Simulation summary

BaSr2Ca3 [P4/mmm] by HSEsol -> DOS near EF (about ±0.4 eV) 1.212 states/eV per atom
tetragonal Ir2ZnAl [P4/mmm] by optB88-vdW -> DOS near EF (about ±0.4 eV) 0.286 states/eV per atom
tetragonal Ti3Ta2NbRu6 [P4mm] by DFT-PBEsol -> DOS near EF (about ±0.4 eV) 1.009 states/eV per atom
Pd9Ni2Te [P4/mmm], Mn substituting for Pd (site 2 of 4), 1 in 18 by SOGGA11 -> DOS near EF (about ±0.4 eV) 1.294 states/eV per atom, spin polarization around the Fermi energy -21.53 %, M_tot per cell 8.654 μ_B, maximum spin magnetic moment on a single atom 3.773 μ_B
tetragonal MgYAu2 [P4/mmm], neutral vacancy on the Y sublattice, calculated in a cell of 32 atoms by LAK -> DOS near EF (about ±0.4 eV) 0.449 states/eV per atom
triclinic Sc3Si5 [P1], neutral vacancy on the Si sublattice (6-fold site), calculated in a cell of 32 atoms by r2SCAN+D3(BJ) -> DOS near EF (about ±0.4 eV) 0.342 states/eV per atom
orthorhombic CrIr2Rh [Ama2], Pd-for-Rh substitution, 1 out of 8 by TM -> DOS near EF (about ±0.4 eV) 0.902 states/eV per atom, spin polarization around the Fermi energy 36.97 %, M_tot per cell 7.086 μ_B, maximum spin magnetic moment on a single atom 1.604 μ_B
Au4AgCu2 [Pbam] by r2SCAN+SOC -> DOS near EF (about ±0.4 eV) 0.306 states/eV per atom
trigonal Y3Pd2In3 [P31m], neutral vacancy on the Y sublattice, calculated in a cell of 24 atoms by HSEsol -> DOS near EF (about ±0.4 eV) 0.500 states/eV per atom
orthorhombic Zr4SiC2 [Cmcm], Cl-for-C substitution, 1 out of 8 by DFT-PBEsol (remark: doubtful: it relaxed to a cell whose proportions differ from the given one's by over 8%) -> DOS near EF (about ±0.4 eV) 0.476 states/eV per atom
tetragonal YbAu2 [I4/mmm], Ta-for-Yb substitution, 1 out of 9 by DFT-PBEsol -> DOS near EF (about ±0.4 eV) 4.788 states/eV per atom
monoclinic Ge6Si5C3 [Cm] by BEEF-vdW -> DOS near EF (about ±0.4 eV) 0.059 states/eV per atom